We ran r²SCAN+rVV10 on amorphous Al0.53Hf0.47O0.832N0.602 (remark: a learned potential made the glass) and found that its average Z*(Al) is 2.84 e, its average Z*(Hf) is 4.66 e, its average Z*(N) is -2.86 e and its average Z*(O) is -2.38 e. We ran r²SCAN+rVV10 on amorphous Ge16As9P7Se68 (remark: a learned potential made the glass) and found that its average Z*(As) is 1.71 e, its average Z*(Ge) is 2.43 e, its average Z*(P) is 1.46 e and its average Z*(Se) is -0.95 e. When amorphous 88TiO2-12PbO (mol%) is calculated with r²SCAN+rVV10 (remark: a learned potential made the glass), the average Z*(O) is -2.65 e, the average Z*(Pb) is 3.50 e and the average Z*(Ti) is 5.20 e. We ran r²SCAN+rVV10 on amorphous 33.1Al2O3-17.3Y2O3-28.6HfO2-21.1TiO2 (mol%) (remark: a learned potential made the glass) and found that its average Z*(Al) is 2.89 e, its average Z*(Hf) is 4.70 e, its average Z*(O) is -2.19 e, its average Z*(Ti) is 4.36 e and its average Z*(Y) is 3.83 e. We ran r²SCAN+rVV10 on amorphous Ge38S38Te24 (remark: a learned potential made the glass) and found that its average Z*(Ge) is 2.35 e, its average Z*(S) is -1.80 e and its average Z*(Te) is -0.84 e. When amorphous W36Nb31Ta28Pb5 oxide is calculated with r²SCAN+rVV10 (remark: a learned potential made the glass; the cells have voids), the average Z*(Nb) is 6.06 e, the average Z*(O) is -2.28 e, the average Z*(Pb) is 3.46 e, the average Z*(Ta) is 6.35 e and the average Z*(W) is 5.64 e. We ran r²SCAN+rVV10 on amorphous 49.7SnO2-32ZnO-14.8Al2O3-3.6Ga2O3 (mol%) (remark: a learned potential made the glass) and found that its average Z*(Al) is 2.89 e, its average Z*(Ga) is 2.97 e, its average Z*(O) is -2.00 e, its average Z*(Sn) is 3.97 e and its average Z*(Zn) is 2.17 e. We ran r²SCAN+rVV10 on amorphous 55Ga2O3-45MgO (mol%) (remark: a learned potential made the glass) and found that its average Z*(Ga) is 2.83 e, its average Z*(Mg) is 2.06 e and its average Z*(O) is -1.92 e. When amorphous Ge17As8Se75 is calculated with r²SCAN+rVV10 (remark: a learned potential made the glass), the average Z*(As) is 1.64 e, the average Z*(Ge) is 2.39 e and the average Z*(Se) is -0.72 e. We ran r²SCAN+rVV10 on amorphous Ge31Se53Te16 (remark: a learned potential made the glass) and found that its average Z*(Ge) is 2.37 e, its average Z*(Se) is -1.31 e and its average Z*(Te) is -0.18 e. We ran r²SCAN+rVV10 on amorphous 74SiO2-26BaO (mol%) (remark: a learned potential made the glass) and found that its average Z*(Ba) is 2.59 e, its average Z*(O) is -1.73 e and its average Z*(Si) is 3.16 e. When amorphous 55Ta2O5-26.4TiO2-18.6GeO2 (mol%) is calculated with r²SCAN+rVV10 (remark: a learned potential made the glass), the average Z*(Ge) is 4.08 e, the average Z*(O) is -2.42 e, the average Z*(Ta) is 6.14 e and the average Z*(Ti) is 4.93 e. We ran r²SCAN+rVV10 on amorphous Ge35S35Te30 (remark: a learned potential made the glass) and found that its average Z*(Ge) is 2.33 e, its average Z*(S) is -1.77 e and its average Z*(Te) is -0.63 e. We ran r²SCAN+rVV10 on amorphous 41.4ZrO2-14.9La2O3-29.9SiO2-13.8HfO2 (mol%) (remark: a learned potential made the glass) and found that its average Z*(Hf) is 4.94 e, its average Z*(La) is 4.20 e, its average Z*(O) is -2.33 e, its average Z*(Si) is 3.44 e and its average Z*(Zr) is 4.91 e. When amorphous Si46Te54 is calculated with r²SCAN+rVV10 (remark: a learned potential made the glass), the average Z*(Si) is 1.15 e and the average Z*(Te) is -0.98 e. We ran r²SCAN+rVV10 on amorphous 90HfO2-10BaO (mol%) (remark: a learned potential made the glass) and found that its average Z*(Ba) is 2.86 e, its average Z*(Hf) is 4.88 e and its average Z*(O) is -2.46 e.